Simulation summary

[PET-OMAD-S (machine-learned potential)] Ge1 Si1 Ti1 (space group C2/c): V/N = 14.6 A^3/atom
[PBEsol] full-Heusler TiAlRu2: cell parameter a = 6.024 Å, calculated density = 8.417 g/cm³, nearest-neighbor distance averaged over all atoms = 2.608 Å, smallest interatomic separation = 2.608 Å
[HSE06@PBE] AlNbN2Br2 (space group Pm), sheet, 1 layer: calculated Eg^dir = 3.361 eV
[HSE06@PBE] Ga3P2As (space group P3m1): calculated VBM–CBM gap = 2.04 eV
[PBEsol] CdZnSnGeO6 (space group R3) (remark: doubtful: it relaxed to a cell whose proportions differ from the given one's by over 8%): calculated VBM–CBM gap = 1.13 eV
[r2SCAN0] C5 Si4 Sn1 (space group R3m): calculated largest gap near EF = 2.837 eV, calculated ε(lowest unoccupied) − ε(highest occupied) = 2.837 eV
[PBE] orthorhombic OsB2 (space group Pmmn): formation energy = -0.20 eV/atom
[PBE+D3(BJ)] Mo1 S4 W1 (space group Cm), isolated sheet, 1 layer: electron affinity = 3.96 eV
[PBE] Al2 Cu1 Ni1 (space group P4/mmm): lowest Γ-point phonon frequency excluding acoustic modes (imaginary reported as negative) = 143.4 cm^-1
[r2SCAN] Al5 As2 Sb3 (space group I-4m2), neutral Sb interstitial, 30-atom cell, from the pure elements (remark: doubtful: it includes the strain energy of another functional's geometry): defect formation energy = 4.06 eV
[HSE06@PBE] (11-20) B1 Ga1 P2 surface (space group R3m), 3.5 Å film: calculated Eg^dir = 2.344 eV
[r2SCAN] defect chalcopyrite HgGa2Se4 (space group I-4), Sb substituting for Se, 1 in 20: total magnetic moment per cell = 1 μ_B, largest local spin magnetic moment μ_spin = 0.241 μ_B
[r2SCAN+rVV10] Cl4 Hf1 (space group P2/c): formation energy = -2.17 eV/atom; vs expt.: formation enthalpy = -237 kcal/mol (298 K)
[PBE+D3(BJ)] Bi4 S4 Se1 Te1 (space group Cm): mean nearest-neighbour (NN) distance of selenium for a coordination number of 3 = 2.852 Å, mean nearest-neighbour (NN) distance of sulfur for a coordination number of 3 = 2.816 Å
[PET-OMAD-S (machine-learned potential)] C2 Nb3 (space group P4/mbm): Hill shear modulus = 130.4 GPa, isotropic Young's modulus in the Voigt–Reuss–Hill (VRH) scheme = 336.1 GPa, c11 = 448.4 GPa, c12 = 205.1 GPa, c13 = 162.5 GPa, c33 = 429.1 GPa
[LDA] Ba2 Hf1 O6 Zr1 (space group P4/mmm), neutral Hf-on-Zr antisite, 40-atom cell: calculated largest gap near EF = 3.317 eV, calculated ε(lowest unoccupied) − ε(highest occupied) = 3.317 eV